First-principles data

With r²SCAN, we obtain for Pd2Au3Sn2 [C2/m, no. 12] an avg. Bader charge (Pd) of -0.36 e, an avg. Bader charge (Au) of -0.26 e and an avg. Bader charge (Sn) of 0.75 e.

Calculations on Pd5AgSb [P4/mmm, no. 123] with r²SCAN yield a density of states at the Fermi energy of 0.40 per eV per atom.

With r2SCAN+rVV10, we obtain for MnAs4S7 [C2/m, no. 12] a largest on-site spin moment (sphere-integrated) of 4.23 μ_B.

Calculations on cubic perovskite neodymium aluminate [Pm-3m, no. 221] with r²SCAN (remark: 4f levels left out) yield a formation energy relative to the convex hull of 21 meV atom⁻¹ and a density of 6.93 g/cc. In the lab, NdAlO3 (perovskite, R-3c) shows a density of 6.89 g/cm³ (from unit-cell volume).

Calculations on La5Sn11 [Immm] with r²SCAN yield a Sn–Sn nearest-neighbor distance of 2.93 Å and a nearest-neighbour bond length d(La–Sn) of 3.20 Å.

Calculations on Sr2CoMnO6 [I4/mmm, no. 139] with r2SCAN+U yield a real part of the dielectric function at 633 nm of 5.7 and an ε″(633 nm) of 5.8.

Calculations on InAlP2Se8 [P222, no. 16] with r2SCAN+rVV10 yield a magnitude of the Al quadrupole coupling constant of 3.93 MHz and a frequency of the uppermost Al NQR line of 1.10 MHz.

With r²SCAN, we obtain for Ba2SrAg2 [P4/mbm] an avg. Bader charge (Ba) of 1.01 e, an avg. Bader charge (Sr) of 0.64 e and an avg. Bader charge (Ag) of -1.33 e.

With r2SCAN+SOC, we obtain for NaBaPS4 [P21/m] a spin splitting of the valence band of 0.00 meV, a k-linear spin-splitting coefficient of the valence band of 0.00 eV Å, a conduction band spin-splitting energy of 0.00 meV and a spin-splitting parameter α of the conduction band of 0.00 eV Å.

Calculations on Sc3Ni2Ga7 [Cmmm, no. 65] with r²SCAN yield a bare plasma frequency ωpl of 4.21 eV, a root-mean-square Fermi velocity of 5.04 ×10⁵ m/s, an interconnect figure of merit ρλ of 15.0 ×10⁻¹⁶ Ω m², a minimum plasma energy ħω_p of 2.80 eV, a max. plasma freq. of 4.82 eV and a ρλ product along the best axis of 12.1 ×10⁻¹⁶ Ω m².

Calculations on Ba2La2NiW2O12 [R-3m, no. 166] with r2SCAN+U yield a density of states effective mass for electrons of 8.1 m0, an effective density of states for electrons at room temperature of 5.8e+20 cm⁻³, an energy separation to the next conduction band of the same spin of 0.08 eV, an energy offset to the CBM of the other spin channel of 0.01 eV, an effective mass (holes) of 2.1 m0 and a valence-band density-of-states effective mass of 5.5 m0.

Calculations on Mg8NiIr2 [C2/m, no. 12] with r²SCAN yield a density of states at the Fermi energy of 0.46 per eV per atom.

With r²SCAN, we obtain for Y2ThRu3 [P-3m1, no. 164] an average Bader volume per Y atom of 14.3 Å3, an average Bader volume per Th atom of 21.2 Å3 and an average Bader volume per Ru atom of 24.1 Å3.

With r²SCAN, we obtain for Ca2CuAg3 [Fmmm, no. 69] a free-carrier plasma energy without interband screening of 5.67 eV, a smallest eigenvalue of the unscreened plasma frequency tensor of 4.87 eV, a lowest-energy plasmon of 8.47 eV, a plasmonic figure of merit −ε′/ε″ at 633 nm of 0.81, a solar absorptivity of the opaque material of 30 % and a light transmittance τv of a 10 nm layer of 37 %.

Calculations on Rb2Hg(CO3)2 [C2/m, no. 12] with r²SCAN yield a CBM effective mass of 0.82 m0.

Calculations on La2Cu3Sn [Fmmm, no. 69] with r²SCAN yield a Cu–Cu nearest-neighbor distance of 2.49 Å, a nearest-neighbour bond length d(Cu–Sn) of 2.63 Å and a nearest-neighbour bond length d(La–Cu) of 3.11 Å.

Calculations on FrAsBrF3 [C2/m] with r²SCAN yield a r2SCAN gap without SOC of 4.28 eV.

Calculations on Y6MgRh2 [Immm, no. 71] with r²SCAN yield a magnetization M of 0.0 μ_B/atom.

Calculations on Ca5Ag4Au [P4/mmm, no. 123] with r²SCAN yield a volume-normalised absorption cross-section of a small spherical particle in water over 400–700 nm of 46 μm²/μm³ and a volume-normalised absorption cross-section of a small spherical particle in water over 700–1350 nm of 7.4 μm²/μm³.

With r²SCAN, we obtain for IrZn4 [Im-3m, no. 229] a formation energy per atom of -0.1 eV atom⁻¹.

With r²SCAN, we obtain for RbBi2F8 [C2/m] a formation energy per atom of -2.5 eV atom⁻¹.

With r2SCAN+U, we obtain for K2Li2NpO4 [C2/m] a K 3p orbital occupancy per atom of 5.9, a centre of gravity of the occupied K 3p states with respect to the top of the valence band of -14.44 eV, a Np 6d orbital occupancy per atom of 1.5, a centre of gravity of the occupied Np 6d states with respect to the top of the valence band of -3.85 eV, a Np 5f orbital occupancy per atom of 3.8 and a centre of gravity of the occupied Np 5f states with respect to the top of the valence band of -1.04 eV.

Calculations on Ti2AgN [Pmmn, no. 59] with r²SCAN yield an atomic volume of 13 Å3/atom.

With r2SCAN shifted to the HSE06 gap, we obtain for RbHgIrF6 [P312, no. 149] a calculated blueshift of the absorption onset from the bandgap of 0.09 eV, a photon energy hν at the 10 per micron onset of direct absorption of 2.55 eV, a linear absorption coefficient (direct transitions, 589 nm) of 0.00 per μm and an ideal solar conversion efficiency of a 0.5 micron thick PV cell without phonon-assisted absorption of 14.0 %.

Calculations on LiEu2(CN2)I3 [Fd-3m, no. 227] with r²SCAN yield a magnetisation μ0M of 0.74 T.

Calculations on Pr2O2(CN2) [P-3m1, no. 164] with r²SCAN yield a hole effective mass in the ab plane of 3.6 m0 and a hole effective mass along [001] of 2.3 m0.

Calculations on InGaMo2O8 [P-3m1] with r2SCAN+U yield an energy offset between the first and second valence bands of 1.00 eV.

With r²SCAN, we obtain for Sc5Rh3 [P63/mcm] an imaginary dielectric function ε2 (interband only) at 3 eV of 20 and an imaginary dielectric function ε2 (interband only) at 5 eV of 6.8.

With r2SCAN+U, we obtain for Ca2ScMoO6 [P2_1/c, no. 14] a calculated dE_g^dir/d ln V of 1.57 eV, a volume dependence of the magnetic moment, ∂ln m/∂ln V of 0.37 and a K of 164 GPa.

Calculations on Sn2OF5 [C2/m] with r²SCAN yield a second-order elastic constant C11 of 124 GPa, a second-order elastic constant C12 of 19.1 GPa, a second-order elastic constant C13 of 29.6 GPa, a second-order elastic constant C22 of 170 GPa, a second-order elastic constant C23 of 32.0 GPa and a second-order elastic constant C33 of 80.0 GPa.

Calculations on La2Ir2Pt2P3 [I-4m2] with r²SCAN yield an imaginary dielectric function ε2 (interband only) at 0.5 eV of 18, an imaginary dielectric function ε2 (interband only) at 0.75 eV of 12, an imaginary dielectric function ε2 (interband only) at 1 eV of 10, an imaginary dielectric function ε2 (interband only) at 1.25 eV of 18, an imaginary dielectric function ε2 (interband only) at 1.5 eV of 21 and an imaginary dielectric function ε2 (interband only) at 2 eV of 14.

Calculations on La3Mg2Ge4 [C2/m, no. 12] with r²SCAN yield a modulus of elasticity in shear of 40.4 GPa, a Young's modulus of elasticity of 100 GPa, a Poisson's ratio of 0.24, a density of 5.68 g/cc, a K of 62.8 GPa and a universal anisotropy index A^U of 0.52.